Computed values

* monoclinic Ta₃LiO₈ (P2₁/c): DFT (r2SCAN) formation enthalpy -3.0 eV/atom
* monoclinic TcRb₂Cl₂I₄ (C2/m), (110) surface, film 6.1 angstroms in thickness: r2SCAN+SOC electronic DOS in a window of about ±0.2 eV centered on the Fermi energy 1.304 states/eV per atom